First-principles data

Fe3 Ge1 Pb2 [P-6m2, #187]; PET-OMat-S (machine-learned potential); Voigt–Reuss–Hill shear modulus: 36.31 GPa; Hill-averaged Young's modulus: 92.65 GPa; maximum phonon frequency at Γ (simulation cell): 230.7 cm^-1; enthalpy of mixing ΔH_mix from the P6/mmm end members FeGe and FePb: 28.87 meV atom⁻¹; VRH Poisson's ratio: 0.276; polycrystalline longitudinal elastic wave velocity vl: 3.423 km/s
Mo1 Re1 S6 Ti1 [Cm, #8]; r2SCAN+D3(BJ); average volume per atom: 18 Å^3/atom